Crystal  Symmetry  System  Method  Result
La2Pd4Al3Si  P-4m2  +1.6% biaxial strain in the (100) plane  r²SCAN  c 10.24 Å; mass per unit volume 6.852 g/cm^3; average nearest-neighbor distance ⟨dNN⟩ 2.670 Å; shortest bond length from Pd to its first coordination sphere 2.501 Å; longest center-to-vertex distance in the Pd coordination polyhedron 2.593 Å; strain perpendicular to the (100) plane -1.513 %
Ga₂Al₄P₃Sb₃  P4̄m2  -  rMGGAC  mh* (harmonic average over directions) 0.273 m₀
InSbS  C2/m  -  rev-vdW-DF2  E_form -0.36 eV atom⁻¹
CsKSe  P4/nmm  -  rMS-RPBEl  mh* (harmonic average over directions) 2.253 m₀; median optical transition energy 5.553 eV